Simulation summary

According to DFT-r2SCAN, molybdenum interstitial in amorphous CaMgSi2O6 (charge 0, mean over cells' lowest sites) (remark: this method missed its lab check; a learned potential made the glass) has a shortest interatomic distance from Mo of 2.00 Å.
At the DFT-r2SCAN level, molybdenum interstitial in amorphous Y2Si2O7 (charge +4, mean over cells' lowest sites) (remark: this method missed its lab check; a learned potential made the glass) shows a shortest interatomic distance from Mo of 1.96 Å.